Calculated properties

- tetragonal AlRu<sub>3</sub>Ta<sub>2</sub> in P4/mmm: DFT-PBEsol formation energy from the elements -0.5 eV/atom
- rhombohedral Y<sub>2</sub>CBr<sub>2</sub> in R-3m: rVV10 formation energy from the elements -1.5 eV/atom
- triclinic Al<sub>2</sub>Cu<sub>2</sub>S<sub>2</sub>TeSe in P1: vdW-DF-cx (remark: doubtful: it includes the strain energy of another functional's geometry) formation energy from the elements -0.6 eV/atom
- hexagonal Ti<sub>4</sub>GeSiC<sub>2</sub> in P-6m2: DFT-HSE06 (remark: doubtful: it includes the strain energy of another functional's geometry) formation energy from the elements -0.9 eV/atom
- HgBe2SSe2 in P3m1: PET-MAD-S 1.6 (machine-learned potential) formation energy from the elements -0.7 eV/atom
- SrGa4Se7 in C2/c: vdW-DF2 formation energy from the elements -0.8 eV/atom
- CoCu4In in F-43m: DFT-r2SCAN (remark: not the ground state; doubtful) formation energy from the elements 0.1 eV/atom
- tetragonal AlSc<sub>2</sub>Y<sub>3</sub>N<sub>6</sub> in P4/mmm: DFT-HSE06 formation energy from the elements -1.6 eV/atom